First-principles data

Calculations on an In atom (bonded to 6 O; 3.32 Å from the defect) at interstitial H (charge -1; as H on metal; nearest metals Zn at 1.6 Å, Zn at 1.8 Å, Zn at 2.9 Å, In at 2.9 Å and In at 3.1 Å) in indium zinc oxide (amorphous, 2 In per 1 Zn) with DFT-r2SCAN (remark: not checked against measurements; a learned potential made the glass; usually not the lowest form at this charge; without the cell's charged background, about 0.2 eV higher per unit of positive charge; with the core hole its sign may differ) yield an initial-state In 1s core-level binding energy shift relative to the In average in the defect-free film of -0.15 eV and an initial-state chemical shift of the In 1s XPS binding energy from the same atom's defect-free value of 0.04 eV.

Calculations on an In atom (bonded to 6 O; 2.78 Å from the defect) at interstitial H (charge +1; as a hydroxyl; nearest metals Zn at 2.4 Å, In at 2.6 Å, In at 2.7 Å, In at 2.8 Å and Zn at 2.8 Å) in indium zinc oxide (amorphous, 5 In per 1 Zn) with DFT-r2SCAN (remark: not checked against measurements; a learned potential made the glass; without the cell's charged background, about 0.2 eV higher per unit of positive charge; with the core hole its sign may differ) yield an initial-state In 1s core-level binding energy shift relative to the In average in the defect-free film of 0.21 eV and an initial-state chemical shift of the In 1s XPS binding energy from the same atom's defect-free value of 0.15 eV.

With DFT-r2SCAN, we obtain for an In atom (bonded to 5 O; 3.55 Å from the defect) at an O vacancy (charge 0; the missing O was bonded to 2 In and 1 Ga; nearest metals In at 1.9 Å, In at 2.1 Å, Ga at 2.2 Å, In at 3.6 Å and In at 3.6 Å) in indium gallium oxide (amorphous, 2 In per 1 Ga) (remark: not checked against measurements; a learned potential made the glass; it may ionize in a larger cell; with the core hole its sign may differ) an initial-state In 1s core-level binding energy shift relative to the In average in the defect-free film of 0.00 eV and an initial-state chemical shift of the In 1s XPS binding energy from the same atom's defect-free value of 0.02 eV.

With DFT-r2SCAN, we obtain for an In atom (bonded to 4 O; to 5 O without the defect; 4.00 Å from the defect) at interstitial H (charge -1; as a hydroxyl; nearest metals In at 2.6 Å, In at 2.6 Å, In at 2.9 Å, In at 3.2 Å and In at 3.5 Å) in indium gallium oxide (amorphous, 3 In per 1 Ga) (remark: not checked against measurements; a learned potential made the glass; metals trap two of the electrons, and in HSE06 such forms are almost never as stable as charge +1; without the cell's charged background, about 0.2 eV higher per unit of positive charge; with the core hole its sign may differ) an initial-state In 1s core-level binding energy shift relative to the In average in the defect-free film of 0.60 eV and an initial-state chemical shift of the In 1s XPS binding energy from the same atom's defect-free value of 0.34 eV.